Calculated properties

Q: What does HSE06 give for Nb3Fe3SO11 (P1) (near pair) (remark: not the ground state; doubtful: it includes the strain energy of another functional's geometry)?
A: The pair association energy (negative favors association) is -1.613 eV.

Q: What does PBEsol give for Rh4BaSO7 (Cm) (near pair) (remark: doubtful: the cells may differ in a second way, such as a distortion that only some of them made, so their differences needn't come from the stated change)?
A: The pair association energy (negative favors association) is 0.029 eV.

Q: What does LDA give for MoGe5N8 (Pm) (middle pair) (remark: doubtful: it includes the strain energy of another functional's geometry)?
A: The pair association energy (negative favors association) is -0.494 eV.

Q: What does SevenNet-0 (machine-learned potential) give for Ge3Bi10Se2Te21 (Cm) (dopant pair: middle) (remark: doubtful: it includes the strain energy of another functional's geometry)?
A: The pair association energy (negative favors association) is 0.367 eV.

Q: What does CHGNet 0.3.0 (machine-learned potential) give for Zn8CS7 (P3m1) (dopant pair: middle)?
A: The pair association energy (negative favors association) is 0.176 eV.

Q: What does optPBE-vdW give for Ir4Mo11Ta (P1) (widely separated impurity pair) (remark: doubtful: it includes the strain energy of another functional's geometry)?
A: The pair association energy (negative favors association) is 0.017 eV.

Q: What does PBEsol give for In2Ti7ScC4P2 (Aem2) (widely separated impurity pair) (remark: doubtful: the cell, or its vacuum, may be too small for this result)?
A: The pair association energy (negative favors association) is -0.028 eV.

Task: estimate the PBE0 result for AuY7O12 (P1) (near pair) (remark: doubtful: it includes the strain energy of another functional's geometry).
Answer: pair association energy (negative favors association) -1.881 eV

Q: What does MACE-MPA-0 (machine-learned potential) give for Zn25Fe2Se27 (I-4m2) (middle pair) (remark: doubtful: the cells may differ in a second way, such as a distortion that only some of them made, so their differences needn't come from the stated change)?
A: The pair association energy (negative favors association) is 0.007 eV.

Q: What does r2SCAN-L give for Cd4P7Te (P1) (dopant pair: middle) (remark: doubtful: it includes the strain energy of another functional's geometry)?
A: The pair association energy (negative favors association) is -0.929 eV.

Q: What does vdW-DF give for Ga8BiSe7 (P-3m1) (middle pair) (remark: doubtful: it includes the strain energy of another functional's geometry)?
A: The pair association energy (negative favors association) is -0.128 eV.

Q: What does HSE06 give for Ta4B7P (P6/mmm) (widely separated impurity pair) (remark: doubtful: it includes the strain energy of another functional's geometry)?
A: The pair association energy (negative favors association) is -1.372 eV.

Task: estimate the LDA result for Bi3Sb9Se10Cl2Te6 (P1) (near pair) (remark: doubtful: it includes the strain energy of another functional's geometry).
Answer: pair association energy (negative favors association) -0.125 eV

Q: What does PET-OMat-S (machine-learned potential) give for Be6Cd2Zn4Te11Br (Cm) (close pair)?
A: The pair association energy (negative favors association) is 0.278 eV.

Q: What does GFN1-xTB (tight binding) give for Ru17Zr (C2/m) (near pair)?
A: The pair association energy (negative favors association) is 0.621 eV.

Q: What does HSE06 give for MoTi5Se8 (P1) (widely separated impurity pair) (remark: doubtful: it includes the strain energy of another functional's geometry)?
A: The pair association energy (negative favors association) is -0.088 eV.